Simulation summary

indium gallium zinc oxide (R3m), interstitial fluorine atom (F_i), ordered model, charge -1, no free-carrier scattering, 1e20 defects/cm³ by PBEsol (partly with r2SCAN force constants) + T-matrix and Boltzmann transport (remark: the same calculation in r2SCAN missed its lab check on dopants that give free carriers; the defect's scattering is probably a little low; the real, disordered material conducts heat much less well) => mean phonon-defect scattering rate (1 THz) 0.55 ns⁻¹, mean phonon-defect scattering rate (1.5 THz) 3.3 ns⁻¹
cleavage of the Ti–O bond of the titanium silicate cluster model Ti(OH)3-OSi(OH)3 by OH⁻ in water, 3 further explicit waters, etchant at 1 mol/L, hydrolysis by ωB97M-V/C-PCM//B3LYP-D4 (remark: this method missed its lab check; the vibrations don't confirm a saddle; includes the metal's uptake of water; the metal may hold too few waters; forms with a further bridge, which can be much lower, were left out) => Gibbs energy of the transition state relative to the separated reactants (Ti-O breaks, 25 °C) -34.2 kJ/mol
wet-chemical oxidation of the Ge-H bond of GeH3-H by H2O2 with added HCl in aqueous solution, 3 further explicit waters, etchant at 1 mol/L, its parts already together, one-step oxidation by B3LYP-D4/C-PCM (remark: this method missed its lab check; B3LYP-D4 and ωB97M-V disagree, so the saddle may be misplaced; ωB97M-V's barriers for Ge and SiGe are far above those from measured etch rates) => Gibbs energy rise at 25 °C (between the two points that set ωB97M-V's barrier) 100.4 kJ/mol
hydroxylated monoclinic HfO2(-111), with 2.3 terminal OH and 2.3 bridging OH per nm², C atom (in C12H14Hf; bonded to 3 C and Hf; C-C 1.41 to 1.49 Å, C-Hf 2.61 Å) of the adsorbed product of the step O-H* + O-Hf(MeCp)2(OMe)* → (O)2Hf(MeCp)2* + MeOH (earlier: Hf(MeCp)2Me(OMe) binds at O-H and loses Me as CH4), coverage 0.76 per nm² by HSE06 ΔSCF on r2SCAN+rVV10 geometries (remark: not checked against measurements; the product may have lower forms) => core-level C 1s binding-energy shift (relative to C bonded to 3 C and Hf in gaseous Hf(MeCp)2Me(OMe)) 0.14 eV
interstitial H at the interface between SiO2 and Si0.5Ge0.5(001) strained to the Si lattice, 4.0 Å into the Si0.5Ge0.5 from interface 2, bonded to 2 Si at charge +1, bonded to 1 Si at charge -1 by TASK (remark: one site in one model; a metastable level in HSE06; its depth differs with its charge; the same calculation in HSE06 missed its lab check) => transition level above valence band of Si0.5Ge0.5 (+1/0) 0.40 eV
gaseous GeMe(OMe)2, name: dimethoxo(methyl)germanium by binary-encounter-Bethe (BEB) theory on G0W0 levels//ωB97X-D3(BJ) (remark: not checked against measurements) => electron energy at the peak of the ionization cross section 76 eV
hexagonal lanthanum oxide, hafnium-vacancy pair (Hf_La–V_La), charge -1, spin 1/2, about C1 symmetry, nucleus: La with 7 O at 2.32 to 2.89 Å, 2.65 Å from the atom with the most spin by DD-PBE0 on HSE06 geometries (remark: this charge is never the stable one; not fully relaxed) => net spin on the atom (in its Voronoi cell) -0.003 electrons
a free-standing (001) film of 6 cation layers cut from antipolar orthorhombic (Pbca) ZrO2, indexed on a 10.1 × 5.3 × 5.1 Å cell, at -3% biaxial strain, bare by r2SCAN+rVV10 (remark: not checked against measurements; it may have no barrier to the lower form; only metastable) => surface energy (mean of both faces, relative to the equally strained crystal) 2.02 J/m2, energy relative to the bulk monoclinic (P21/c) phase without strain 637.6 meV per cation, energy above the lowest structure found for this film 36 meV per cation, magnitude of the difference between its faces' vacuum levels 0.00 eV
RuAl(110) surface carrying 6.0 Cl atoms per nm² on its terrace, etch step *RuCl3 + *Cl → RuCl4(g) (the Ru is an adatom, and takes Cl from the terrace), 1.00 nm² cell by transition-state theory on RPBE//r2SCAN+rVV10 (remark: not checked against measurements; its electronic state is in doubt; r2SCAN+rVV10's magnetism here may be an artefact; the products lie above the transition state; the saddle may be that of another motion) => log10 of the rate constant of crossing the barrier in s⁻¹ (25 °C) 6.4, log10 of the rate constant of crossing the barrier in s⁻¹ (250 °C) 8.9, log10 of the rate constant of crossing the barrier in s⁻¹ (600 °C) 10.3
clean C(100)-(2×1) diamond with symmetric dimers, etch step CHF3(g) → CF2 (near the surface, with no covalent bond to it) + F (on 1 C) + H (on 1 C) (CHF3 breaking its C-F bond), 1.01 nm² cell by HSE06-D3(BJ)//r2SCAN+rVV10 (remark: not checked against measurements; other bonds change too; r2SCAN+rVV10's magnetism here may be an artefact) => activation barrier (from the adsorbed state) 1.85 eV, transition-state energy (relative to the separated reactants) 1.67 eV, reverse barrier 2.35 eV, overall barrier (largest rise from any state to a later one) 1.85 eV
a-In–Ga–Zn–O with cation ratio In:Ga:Zn = 5:1:6, O atom (bonded to 2 In, 1 Ga and 1 Zn at 1.84 to 2.22 Å), defect-free, quenched sample 6 by HSE06 on r2SCAN geometries (remark: such values missed their lab check; a learned potential made the glass) => quadrupole coupling C_Q of ¹⁷O -3.38 MHz
Pca2₁ ZrO2 with Ba on 3.12% and Nb on 6.25% of the cation sites, stress-free, one quasi-random Zr29Nb2BaO64 cell by r2SCAN+rVV10 => mean bond length of Nb 2.048 Å